Simulation summary

DFT (LDA) run on wurtzite ZnO with Mg on 66.7% of the cation sites, (0001) film at +2% biaxial strain, one quasi-random Mg32Zn16O48 cell (remark: not checked against measurements) finished: thickness-mode electromechanical coupling coefficient kt² = 44.3 %
HSE06 ΔSCF on r2SCAN+rVV10 geometries run on F-covered Si(100)-p(2×1) with all dimers doubly occupied (one F per dimer Si), Hf atom (in Cl3Hf; bonded to 3 Cl, and to 3 F of the surface) of reacted HfCl4 (split into Cl3FHf (with F from the slab, on F) and Cl (on Si)), coverage 0.85 per nm² (remark: not checked against measurements; other products may be lower; less sure for a transition metal in a compound) finished: hafnium 4f7/2 core-electron binding energy shift (ΔCEBE) from Hf bonded to 4 Cl in gaseous HfCl4 = -0.82 eV
CCSD(T)//ωB97X-D3(BJ) run on gas-phase ion-pair dissociation e⁻ + TiCl2(OH)2 → TiCl(OH)2⁺ + Cl⁻ + e⁻ (remark: not checked against measurements; some of this molecule's thresholds have a large triples correction) finished: thermochemical threshold at 0 K = 8.49 eV
transition-state theory with Eckart tunneling on r2SCAN-D4//ωB97X-D3(BJ) run on gas-phase protolysis Ni(CH2CHCH2)Cp + HI → Ni(CH2CHCH2)I + CpH (remark: the same calculation in ωB97M-V missed its lab check on rates) finished: log10 of the high-pressure-limit rate constant (cm³ molecule⁻¹ s⁻¹) at 100 °C = -16.2, log10 of the high-pressure-limit rate constant (cm³ molecule⁻¹ s⁻¹) at 200 °C = -15.6, log10 of the high-pressure-limit rate constant (cm³ molecule⁻¹ s⁻¹) at 300 °C = -15.3, log10 of the high-pressure-limit rate constant (cm³ molecule⁻¹ s⁻¹) at 400 °C = -15.0
PBEsol on r2SCAN geometries run on titanium trialuminide (I4/mmm, #139), Cu_Al, the lowest of the inequivalent sites (remark: not checked against measurements) finished: solution energy of Cu relative to bulk Cu and bulk Al = 0.71 eV
DFT-r2SCAN run on amorphous indium zinc oxide (1:1 In:Zn) with one O replaced by N, charge +1, as N bonded to an O, with O bonded to Zn at 1.95 Å, In at 2.14 Å, In at 2.54 Å, and N bonded to Zn at 1.99 Å, In at 2.15 Å, In at 2.25 Å (remark: a learned potential made the glass) finished: R_O-N = 1.516 Å, highest defect-mode frequency in the harmonic, fixed-host approximation = 794 1/cm, Bader charge on that O atom = -0.91 e, Bader charge on that N atom = -0.84 e
B3LYP-D4/C-PCM run on first transition state in the aqueous oxidation of the Si-H bond of Si(GeH3)2(OH)-H (a cluster model of SiGe) by peracetic acid, 3 further explicit waters, etchant at 1 mol/L, multistep oxidation; at this point: Si-O forms and 2 H transfers finished: Si–H_LG distance (LG: leaving group) = 1.487 Å, modulus of the imaginary frequency ωi = 557 1/cm, Si-O distance (forming bond) = 2.012 Å, angle between the incoming and leaving groups at the reaction center = 76 deg
r2SCAN+rVV10 run on amorphous SiO2 with 4.1 OH/nm², band of the antisymmetric Si-Cl stretch of Cl bonded to Si (mixed with the skeletal bend at Si bonded to three Cl and O; the lower in wavenumber of 2 such; one mode per cell) at the reacting site after the step O-H* + SiCl4 → O-SiCl3* + HCl, 1.5 nm² cell (remark: such values missed their lab check in r2SCAN+rVV10; one small patch, and a learned potential made the glass; the product may have lower forms) finished: harmonic frequency = 595 1/cm, harmonic wavenumber with deuterium substituted for hydrogen = 594 1/cm
DFT-r2SCAN run on amorphous In-Zn mixed oxide with a molar In-to-Zn ratio of 5:1, In atom (bonded to 5 O; 3.04 Å from the defect) at interstitial H (charge -1; as a hydroxyl; nearest metals In at 2.5 Å, In at 2.6 Å, In at 2.6 Å, In at 2.7 Å and In at 3.0 Å) (remark: such values missed their lab check, which had only other elements; a learned potential made the glass; it may ionize in a larger cell; metals trap two of the electrons, and in HSE06 such forms are almost never as stable as charge +1; includes a lasting rearrangement of the glass) finished: indium-115 quadrupolar coupling C_Q = 279 MHz, electric-field-gradient (EFG) asymmetry η = 0.39
r2SCAN on r2SCAN+rVV10 geometries run on amorphous Si28B24N54C8H10 cell representing SiBCN with 8 at.% H, one Ne atom, at one cell's lowest site, centred 2.47 Å from the nearest atom of the undisturbed glass, closest contact Ne to H 2.49 Å (remark: not checked against measurements; the glass is a bond-switching model) finished: gas insertion energy E_ins (w.r.t. the free gas, negative for binding) = -0.06 eV
transition-state theory with Eckart tunneling on ωB97M-V//ωB97X-D3(BJ) run on the gas-phase reaction NH3 + cyclo[CH2SiH2CH2SiH2] → CH3SiH2CH2SiH2NH2, second reactant: a molecular model of a carbosilane ring of two Si; surface modeled: a low-k organosilicate (remark: not checked against measurements) finished: log10 of the high-pressure-limit rate constant (cm³ molecule⁻¹ s⁻¹) at 100 °C = -32.0, log10 of the high-pressure-limit rate constant (cm³ molecule⁻¹ s⁻¹) at 200 °C = -28.0, log10 of the high-pressure-limit rate constant (cm³ molecule⁻¹ s⁻¹) at 300 °C = -25.4, log10 of the high-pressure-limit rate constant (cm³ molecule⁻¹ s⁻¹) at 400 °C = -23.5
scalar-relativistic r2SCAN run on an isolated pair of neutral Ge and Mo atoms, lowest electronic state found finished: HOMO energy at 0.7 Å = -5.19 eV, HOMO energy at 0.8 Å = -5.16 eV, HOMO energy at 0.9 Å = -4.62 eV, HOMO energy at 1 Å = -3.97 eV, HOMO energy at 1.1 Å = -3.41 eV, HOMO energy at 1.2 Å = -3.95 eV